| crystal | case | theory | remark | E_FS^seg (interstitial site in bulk Ru, solute unmoved by the cleavage, negative = binding) [eV] |
|---|---|---|---|---|
| O solute at the (20-21)[1-210] symmetrical tilt grain boundary in hcp Ru | one solute atom per 0.72 nm² | r²SCAN | not checked against measurements; the host has moments that may be an artifact | -4.11 |